{"formula": "clean Si(001)-(2×1) apart from the reaction site", "case": "reaction SnH3* → SnH2* + H* (decomposition of an adsorbed fragment; the group's H moves to a surface Si atom that is three or more bonds from its site, and its Sn atom bonds to a surface Si atom that is two bonds from its site) at the two atoms of one dimer (Si-SnH3 and Si-H), 2.36 nm² cell", "xc": "r2SCAN+rVV10", "d(H–Si) at the TS (bond formed) [Å]": 1.57, "d(Sn–Si) at the TS (bond formed) [Å]": 3.73, "d(Sn–H) at the TS (bond cleaved) [Å]": 2.39, "lower bound on ν‡ (imaginary mode, absolute value) [cm^-1]": 71}